Calculated properties

compound; symmetry; theory; result
ordered InSe0.5S0.5; R3m, #160; r²SCAN+rVV10; "mass per unit volume 5.07 g/cc; E_hull (compound itself excluded from the hull) 13 meV per atom; cohesive energy per atom 3.44 eV per atom"
Li12Cu10Te11; C2; r²SCAN+rVV10; enthalpy of formation -0.64 eV per atom
K2TiO3 (potassium titanium oxide); Cmce, #64; DFT (r2SCAN); magnetic moment 0.00 μ_B/atom
SrNdGaO4 (strontium neodymium gallium oxide); P21/c, #14; DFT (r2SCAN); V/N 14.2 Å³/atom
Nb14BeAl6C7; P63/m; DFT (r2SCAN); "shear modulus 118 GPa; modulus of elasticity in tension 291 GPa"
Sc2Zr2Ge3Se; Cmcm; DFT (r2SCAN); V/N 19.3 Å³/atom
antiperovskite Mg3AsN; -; r²SCANh; "calculated E_g (direct) 2.54 eV; calculated band gap including spin-orbit coupling 2.47 eV; mass per unit volume 3.64 g/cc; E_hull (compound itself excluded from the hull) -38 meV per atom"
Ho-Sc-Ir-Al compound Ho5Sc3Ir2Al2; F-43m, #216; DFT (r2SCAN); "shear modulus 32 GPa; modulus of elasticity in tension 86 GPa"